| Crystal | Space group | Method | Result |
|---|---|---|---|
| RaZr2F10 | C2/c | r²SCAN | computed least direct gap 6.78 eV; computed band gap with spin-orbit coupling 6.74 eV |
| O6 Sc3 Ti1 | P$\bar{1}$ | HSE | computed least direct gap 2.38 eV |